First-principles data

When HfCl4 adsorbed on a full inhibitor layer of butanethiol (bound by BuSH → C4H9S* + ½ H2; 6.5 per nm²), less one molecule per cell, on NiAl (110), bare (0.92 nm² supercell) is calculated with r²SCAN+rVV10 (remark: the reference layer relaxed to a lower form), the shortest distance from the molecule's Cl to an inhibitor's H is 2.79 angstrom, the height of the precursor Hf atom above the topmost heavy atom of the undisturbed layer is 2.3 angstrom and the net QTAIM (Bader) charge of the adsorbed species is -0.03 e.